vdW-DF-C09 run on RuNiLaGe₂ (space group I4̄m2), Ni_Ru[0] defect, 25-atom cell, from the pure elements (remark: doubtful: it includes the strain energy of another functional's geometry) finished: defect formation energy = -0.16 eV
DFT (LDA) run on ZrCuTlSe₃ (space group Cmcm), Zr_Tl[0] defect, 36-atom cell, from the pure elements (remark: doubtful: it includes the strain energy of another functional's geometry) finished: defect formation energy = -0.22 eV
DFT-PBEsol run on Ni₄MgP₂ (space group P4₂/mnm), Ni_Mg[0] defect, 28-atom cell, from the pure elements finished: defect formation energy = 1.29 eV
DFT-r2SCAN run on MgCu2SbS4 (space group I-42m), neutral Mg vacancy, 32-atom cell, from the pure elements finished: defect formation energy = 2.71 eV
DFT (LDA) run on InSc₆S₄ (space group P2₁/m), V_Sc[0] defect (6-fold site), 44-atom cell, from the pure elements (remark: doubtful: it includes the strain energy of another functional's geometry) finished: defect formation energy = 2.15 eV
DFT-PBEsol run on Cd2ZnSSe2 (space group P3m1), neutral Cd-on-Zn antisite (next to 1 S and 3 Se), 36-atom cell, from the pure elements finished: defect formation energy = 0.16 eV
DFT (LDA) run on Al₃MnSc₃Si₂ (space group P31m), Si_Al[0] defect, 27-atom cell, from the pure elements (remark: not the ground state; doubtful: it includes the strain energy of another functional's geometry) finished: defect formation energy = -0.16 eV
r2SCAN+rVV10 run on Ti₂Si₃C₅ (space group Imm2), V_C[0] defect (next to 1 Si and 3 Ti), 50-atom cell, from the pure elements (remark: doubtful: it includes the strain energy of another functional's geometry) finished: defect formation energy = 2.23 eV
PET-OMat-S (machine-learned potential) run on BiCuBaAs (space group P4/nmm), V_Bi[0] defect, 32-atom cell, from the pure elements finished: defect formation energy = 0.32 eV
SCAN run on PdHfSi (space group Pnma), Pd_Si[0] defect, 24-atom cell, from the pure elements (remark: doubtful: it includes the strain energy of another functional's geometry) finished: defect formation energy = 1.72 eV
DFT-PBEsol run on rubidium hexatitanate (Rb₂Ti₆O₁₃) (space group C2/m), V_Ti[0] defect (site 2 of 3), 42-atom cell, from the pure elements finished: defect formation energy = 15.03 eV
DFT (LDA) run on K2ZnBr4 (space group P21/m), neutral Zn vacancy, 28-atom cell, from the pure elements (remark: doubtful: it includes the strain energy of another functional's geometry) finished: defect formation energy = 4.37 eV
DFT-r2SCAN run on IrCs₂ClBr₅ (space group I4mm), V_Br[0] defect (site 1 of 2), 36-atom cell, from the pure elements finished: defect formation energy = 1.41 eV
DFT-HSE06 run on InZnSc₆ (space group P4/mmm), Bᵢ[0] defect, 32-atom cell, from the pure elements (remark: doubtful: it includes the strain energy of another functional's geometry) finished: defect formation energy = -0.64 eV
SevenNet-0+D3(BJ) (machine-learned potential) run on NbBa₃NaO₆ (space group R3̄c), V_Nb[0] defect, 44-atom cell, from the pure elements finished: defect formation energy = 14.88 eV
DFT (LDA) run on SnCuZr (space group P6₃mc), V_Cu[0] defect, 36-atom cell, from the pure elements (remark: doubtful: it includes the strain energy of another functional's geometry) finished: defect formation energy = 0.62 eV
WC run on AgNa₂AsS₄ (space group I4̄), Asᵢ[0] defect, 32-atom cell, from the pure elements (remark: doubtful: it includes the strain energy of another functional's geometry) finished: defect formation energy = 0.90 eV
DFT-r2SCAN run on Pt₉Mg₂Sb (space group P4/mmm), V_Mg[0] defect, 24-atom cell, from the pure elements finished: defect formation energy = 3.40 eV
DFT-r2SCAN run on Zn₃IrSc₄ (space group P4/mmm), V_Zn[0] defect (site 1 of 3), 32-atom cell, from the pure elements finished: defect formation energy = 1.52 eV
DFT-PBEsol run on LaRuCoB2 (space group I-4m2), neutral La vacancy, 25-atom cell, from the pure elements finished: defect formation energy = 4.24 eV
SCAN+rVV10 run on Ti₄CaO₈ (space group R3̄m), V_Ti[0] defect (site 1 of 2), 26-atom cell, from the pure elements (remark: doubtful: it includes the strain energy of another functional's geometry) finished: defect formation energy = 7.77 eV
rev-vdW-DF2 run on WMo3S8 (space group P-6m2), neutral Mo vacancy (site 2 of 2), 48-atom cell, from the pure elements finished: defect formation energy = 6.73 eV
r2SCAN+rVV10 run on CoRhCaP₂ (space group I4̄m2), Co_Rh[0] defect, 25-atom cell, from the pure elements (remark: doubtful: it includes the strain energy of another functional's geometry) finished: defect formation energy = 0.40 eV
DFT-PBEsol run on VTi₄ZrN₆ (space group P1), neutral vanadium-on-titanium antisite (site 2 of 4), 36-atom cell, from the pure elements finished: defect formation energy = 1.57 eV